With G0W0@ωB97X-D3(BJ)//ωB97X-D3(BJ), we obtain for gaseous SbOCl2 (name: dichlorooxoantimony) (remark: not checked against measurements) a binding energy of occupied level 1 (counted from the highest, with levels of like energy grouped) of 11.0 eV, a binding energy of occupied level 2 (counted from the highest, with levels of like energy grouped) of 11.7 eV, a binding energy of occupied level 3 (counted from the highest, with levels of like energy grouped) of 11.9 eV, a binding energy of occupied level 4 (counted from the highest, with levels of like energy grouped) of 12.1 eV, a binding energy of occupied level 5 (counted from the highest, with levels of like energy grouped) of 12.4 eV and a binding energy of occupied level 6 (counted from the highest, with levels of like energy grouped) of 12.5 eV.

Calculations on one H atom on free-standing graphene with a six-atom hole (one ring) whose 6 rim atoms each carry one H with rev-vdW-DF2 on r²SCAN+rVV10 geometries (remark: r2SCAN+rVV10 missed the one such barrier measured; changing places with one of the sheet's atoms may be far easier; changing places with one of the sheet's atoms is probably far easier; partly strain, at r2SCAN+rVV10's lattice constant) yield a barrier to pass through the sheet from where it lands of 2.15 eV, an energy relative to the free atom (at the transition state for passing through) of 0.11 eV, an energy relative to ½ H2 (at the transition state for passing through) of 2.53 eV and an energy relative to an adatom on the pristine sheet (at the transition state for passing through) of 1.06 eV.

With RPBE//rev-vdW-DF2, we obtain for Hf(CH3O)(MeCp)2 adsorbed on Hf/N-terminated HfN(100) (remark: the same calculation in rev-vdW-DF2 missed its lab check) a formation energy (against Hf(s), CH4(g), H2O(g) and H2(g)) of 13.49 eV.

Calculations on oxygen vacancy (V_O) in the vicinity of the GeO2/Ge(001) interface (1.9 Å into the amorphous GeO2 from interface 1, total charge +1, reaction: Ge-H-Ge → Ge-Ge + H on a nearby anion) with HISS + transition-state theory with a kT/h prefactor (remark: one path at one site in one model; not checked against measurements) yield a log10 of the zero-point-corrected forward rate per second (at 125 °C) of -8.0 and a log10 of the zero-point-corrected forward rate per second (at 400 °C) of 0.8.

Calculations on an O atom (bonded to 1 In and 3 Zn at 1.97 to 2.16 Å) in amorphous In-Zn oxide (In:Zn = 1:2) (defect-free, quenched sample 3) with r²SCAN with semicore states (remark: such values missed their lab check; a learned potential made the glass) yield a quadrupole coupling C_Q of ¹⁷O of -1.72 MHz.

Calculations on B_i in Al8SbAs7 in F-43m (an ordered alloy) with DD-RSH-CAM (remark: this charge state isn't settled) yield a distance from the B atom to its nearest neighbour, Al (charge +3) of 2.15 Å, a distance from the B atom to its nearest neighbour, Al (charge +1) of 2.07 Å and a distance from the B atom to its nearest neighbour, Al (charge -1) of 2.08 Å.

With r2SCAN meta-GGA, we obtain for an O atom (bonded to 3 In; 2.62 Å from the defect) at interstitial H (charge -1; as H on metal; nearest metals In at 1.7 Å, In at 2.0 Å, In at 3.0 Å, In at 3.3 Å and In at 3.4 Å) in amorphous In-Ga oxide (In:Ga = 3:1) (remark: such values missed their lab check; a learned potential made the glass; usually not the lowest form at this charge) a quadrupole coupling C_Q of ¹⁷O of 4.97 MHz and a field-gradient asymmetry η of 0.31.

With r2SCAN meta-GGA, we obtain for C_Al in alpha-AlF3 in R-3c (remark: the spin is unsure) a unpaired electrons (charge -4) of 1.

Calculations on an O atom (bonded to 1 In and 3 Zn; 2.02 Å from the defect) at interstitial H (charge +1; as a hydroxyl; nearest metals Zn at 2.2 Å, Zn at 2.3 Å, Zn at 2.5 Å, Zn at 2.7 Å and Zn at 2.7 Å) in amorphous In-Zn-O with In:Zn = 1:3 with LAK on r²SCAN geometries (remark: such values missed their lab check; a learned potential made the glass) yield a quadrupole coupling C_Q of ¹⁷O of -2.00 MHz.

With ωB97M-V/C-PCM//B3LYP-D4, we obtain for the aqueous SiF3-CH2Si(OH)3 + H3O⁺ acid hydrolysis reaction (Si–C cleavage, cluster model of SiC or SiCO) (3 further explicit waters, etchant at 1 mol/L, associative path) (remark: this method missed its lab check; the change with temperature is unreliable; probably too high, as the hydronium must stay beside the bond) a log10 of the Eyring rate per bond in s⁻¹ (80 °C, 1 mol/L of etchant) of -18.3 and a log10 of the Eyring rate per bond in s⁻¹ (160 °C, 1 mol/L of etchant) of -14.7.

With LAK on r²SCAN geometries, we obtain for a Zn atom (bonded to 4 O; 2.74 Å from the defect) at an O vacancy (charge +2; the missing O was bonded to 1 In and 2 Ga; nearest metals In at 2.4 Å, Ga at 2.4 Å, Zn at 2.7 Å, Zn at 2.8 Å and Zn at 3.0 Å) in amorphous In-Ga-Zn oxide (In:Ga:Zn = 1:2:1) (remark: such values missed their lab check; a learned potential made the glass) a quadrupole coupling C_Q of ⁶⁷Zn of 14.0 MHz.

With r²SCAN on HSE06 geometries, we obtain for Sc_Zr-Ga_Zr in monoclinic ZrO2 in P21/c (charge -1, spin 1/2, about C1 symmetry, nucleus: Sc with 7 O at 2.06 to 2.29 Å, part of the defect, 2.29 Å from the atom with the most spin) (remark: this charge is never the stable one) a net spin on the atom (in its Voronoi cell) of -0.010 electrons.

With B2GP-PLYP-D3(BJ)//ωB97X-D3(BJ), we obtain for the gas-phase ion-pair formation e⁻ + Fe(CO)4(NMe3) → Fe(CO)4⁻ + NMe3⁺ + e⁻ (remark: not checked against measurements; the double hybrid and the other functionals disagree; spin-contaminated) a thermochemical threshold energy at 0 K of 8.13 eV.

With harmonic transition-state theory on RPBE//rev-vdW-DF2, we obtain for the surface reaction Co(CH2CHCH2)(CO)_ads → Co(CO)_ads + CH2CHCH2_ads over Co(0001) (remark: a ligand is bound by another atom than usual; DFT didn't follow the whole path) a log10 of the backward rate constant in s⁻¹ (300 °C, per site at unit coverages) of 8.0.

With r²SCAN-D4//ωB97X-D3(BJ), we obtain for the gas-phase dissociative ionization e⁻ + PdH(hfac) → Pd(hfac)⁺ + H + 2 e⁻ (hfac: hexafluoroacetylacetonato) (remark: not checked against measurements) a thermochemical threshold energy at 0 K of 10.68 eV.

With r2SCAN meta-GGA, we obtain for interstitial Cl in W in Pm-3n (most stable site, Cl next to 5 W) a Bader charge of Cl of -1.10 e and a Bader volume of Cl of 12.3 Å³.

Calculations on Ba_Si in hafnon (HfSiO4) with r²SCAN with HSE06 band edges yield a highest stable charge of 3 e and a lowest stable charge of -2 e.

With LC-ωPBE-D3(BJ)/SMD//B3LYP-D4, we obtain for the aqueous cleavage of the Si-Si bond of Si(SiH3)2(OH)-SiH3 (a cluster model of silicon) by OH⁻ (6 further explicit waters, etchant at 1 mol/L, associative path) (remark: this method missed its lab check) a Gibbs energy of the reactant complex relative to the separated reactants (25 °C) of -17.3 kJ/mol, a Gibbs energy of the first transition state relative to the separated reactants (Si-O forms and H transfer, 25 °C) of 29.4 kJ/mol, a Gibbs energy of the first intermediate relative to the separated reactants (adduct, 25 °C) of 18.6 kJ/mol, a Gibbs energy of the second transition state relative to the separated reactants (Si-Si breaks, 25 °C) of 39.4 kJ/mol, a Gibbs energy of the second intermediate relative to the separated reactants (with the bond broken and a new group on the center, 25 °C) of 21.0 kJ/mol and a Gibbs energy of the third transition state relative to the separated reactants (H transfer, 25 °C) of 19.6 kJ/mol.

With r2SCAN meta-GGA, we obtain for N_Ge-N_Ge in Ge (in its lowest form at each charge) a lowest principal value of the elastic dipole (positive if it expands the crystal) (charge 0) of -26.4 eV, a middle principal value of the elastic dipole (positive if it expands the crystal) (charge 0) of -26.4 eV and a highest principal value of the elastic dipole (positive if it expands the crystal) (charge 0) of 2.1 eV.

With binary-encounter-Bethe (BEB) theory on G0W0 levels//ωB97X-D3(BJ), we obtain for gaseous RhClBr2 (name: dibromochlororhodium) (remark: not checked against measurements; a ground state's spin is unsure) a peak total electron-impact ionization cross section of 17.6 Å² and an electron energy at the peak of the ionization cross section of 68 eV.

With LAK on r²SCAN geometries, we obtain for an In atom (neighbours O at 2.11, 2.18, 2.21, 2.21, 2.22 and 2.53 Å; nearest metal Zn at 2.91 Å; 3.64 Å from the defect) at an O vacancy with one H 3.6 Å away (charge 0; as H on metal; the missing O was bonded to 2 In and 2 Zn; the metals nearest to the vacant site are In at 1.9 Å, In at 2.2 Å, Zn at 2.3 Å, Zn at 2.5 Å and In at 3.5 Å) in amorphous 1:1:4 indium-gallium-zinc oxide (remark: a learned potential made the glass; it may ionize in a larger cell; this form is never the stable one in HSE06) a net s spin on the atom (in its PAW sphere) of 0.001 electrons, a net p spin on the atom (in its PAW sphere) of 0.001 electrons and a net d spin on the atom (in its PAW sphere) of 0.000 electrons.

Calculations on the recoil ejection of AlF from the surface of initially bare Al(111), then modified (added F: 4.8 per nm²) (kick along the outward normal to the group AlF as a whole with ligands that it shared with its neighbours, which has 8 Al-Al and 1 F-Al bonds to the surface and whose Al lies 4.36 Å below the highest atom, 0.83 nm² cell at 0 K) with r²SCAN molecular dynamics (remark: not checked against measurements) yield an outward kinetic energy left to the AlF once it has escaped (estimated after a recoil of 5.486 eV) of 0.18 eV, an outward kinetic energy left to the AlF once it has escaped (estimated after a recoil of 5.788 eV) of 0.10 eV, an outward kinetic energy left to the AlF once it has escaped (estimated after a recoil of 6.106 eV) of 0.18 eV, an outward kinetic energy left to the AlF once it has escaped (estimated after a recoil of 6.47 eV) of 0.49 eV and an outward kinetic energy left to the AlF once it has escaped (estimated after a recoil of 7.439 eV) of 1.44 eV.

Calculations on the gas-phase ligand exchange NiH(tmeda)Cl + AlH3 → NiH2(tmeda) + AlH2Cl (tmeda: tetramethylethylenediamine) with ωB97X-D3(BJ) yield a Al-H distance (reacting bond in the second reactant) of 1.59 Å, a Al-H Mayer bond order (reacting bond in the second reactant) of 0.95 and a Hirshfeld charge on the Al in the second reactant of 0.49 e.

Calculations on P_i in rock-salt PbSe with r²SCAN+rVV10 with HSE06 band edges (remark: a lower state may be missing; spin-orbit coupling matters here, and is left out; this method missed its lab check) yield a transition level above valence band (0/-1) of 0.32 eV and a transition level below conduction band (0/-1) of 0.40 eV.

Calculations on Hg_Al in alpha-Al2O3 in R-3c (charge +2, spin 1/2, about C1 symmetry, nucleus: O with 3 Al at 1.84 to 1.96 Å and 1 Hg at 2.10 Å, 4.22 Å from the atom with the most spin) with HSE06 hybrid DFT yield a principal ¹⁷O hyperfine value (smallest in size) of 3.65 MHz, a principal ¹⁷O hyperfine value (middle in size) of 3.79 MHz, a principal ¹⁷O hyperfine value (largest in size) of -128 MHz and a core-polarization part of the isotropic ¹⁷O hyperfine coupling of 37.0 MHz.

Calculations on the exit-channel complex of the gas-phase Ta(CH3O)2(CH3)3 + Al(CH3)3 → Ta(CH3O)(CH3)4 + Al(CH3O)(CH3)2 ligand exchange (singlet) with ωB97X-D3(BJ) yield a Ta-O distance (bond that the reaction breaks) of 2.14 Å, a Ta-O Mayer bond order (bond that the reaction breaks) of 0.51, a Al-C distance (bond that the reaction breaks) of 3.57 Å, a Al-C Mayer bond order (bond that the reaction breaks) of 0.00, a Ta-C distance (bond that the reaction forms) of 2.18 Å and a Ta-C Mayer bond order (bond that the reaction forms) of 1.17.

Calculations on a Ga dangling bond (backed by three N) with added SH near the interface of Si3N4 on the polar faces of GaN (0.6 Å into the GaN from interface 1, the Ga face, (0001), of GaN against Si3N4) with HISS (remark: one site in one model; the site was built around H, so may be tight; a lower structure may be missing; the passivant also bonds to other atoms; a nearby site is lower; a lower state of another sort isn't counted; the defect moves or rebonds away from this site; its depth differs with its charge; not checked against measurements) yield a passivation reaction energy (negative if exothermic) exchanging atoms with orthorhombic S8 and H2 molecules (Fermi level at mid-gap of GaN) of -0.25 eV and a passivation reaction energy (negative if exothermic) from H2S, releasing 1/2 H2 (Fermi level at mid-gap of GaN) of 0.25 eV.

With HSE06 hybrid DFT, we obtain for H_i-Zn_Sn in cassiterite (SnO2) (charge 0, spin 1/2, about C1 symmetry, nucleus: Sn with 6 O at 2.01 to 2.15 Å, 2.15 Å from the atom with the most spin) a net spin on the atom (in its Voronoi cell) of -0.006 electrons, a net s spin on the atom (in its PAW sphere) of -0.004 electrons, a net p spin on the atom (in its PAW sphere) of -0.007 electrons, a net d spin on the atom (in its PAW sphere) of -0.002 electrons and a net f spin on the atom (in its PAW sphere) of 0.001 electrons.

Calculations on Ru_Sc in cubic Sc2O3 in Ia-3 (on the 8a site with 6 O neighbours at a mean 2.12 Å) with r2SCAN meta-GGA (remark: the spin is unsure) yield a unpaired electrons (charge -4) of 1, a local moment on the Ru atom (charge +4, in its PAW sphere) of 1.09 μB, a local moment on the Ru atom (charge +3, in its PAW sphere) of 1.56 μB, a local moment on the Ru atom (charge +2, in its PAW sphere) of 2.15 μB, a local moment on the Ru atom (charge +1, in its PAW sphere) of 1.61 μB and a local moment on the Ru atom (charge 0, in its PAW sphere) of 0.87 μB.

Calculations on the band of the bend of OH bonded to Si (the highest in wavenumber of 3 such; one mode per cell) at the reacting site after the step O-H* + SiPh(OMe)3 → O-SiPh(OMe)2* + MeOH on Q³ α-cristobalite SiO2(101) surface (4.9 SiOH nm⁻²) (1.6 nm² cell) with DFT (PBEsol) (remark: not checked against measurements; another conformer than in r2SCAN+rVV10; the product may have lower forms; rough, from few k-points) yield an infrared intensity (per cell, summed over both in-plane directions) of 44 km/mol.

With r2SCAN meta-GGA, we obtain for an O atom (bonded to 2 In and 1 Ga; 2.49 Å from the defect) at an O vacancy (charge +2; the missing O was bonded to 3 In and 1 Ga; nearest metals Ga at 2.3 Å, In at 2.3 Å, In at 2.4 Å, In at 2.7 Å and Ga at 2.9 Å) in amorphous In-Ga oxide (In:Ga = 1:2) (remark: such values missed their lab check; a learned potential made the glass) a quadrupole coupling C_Q of ¹⁷O of 6.24 MHz and a field-gradient asymmetry η of 0.26.

With r2SCAN meta-GGA, we obtain for substitutional P on the Zr site in amorphous Ru50Zr50 (mean over sites) (remark: a learned potential made the glass) a Bader charge of P of -0.67 e, a Bader volume of P of 17.2 Å³, a magnetic moment of P of 0 μB and a distance from P to its nearest atom of 2.27 Å.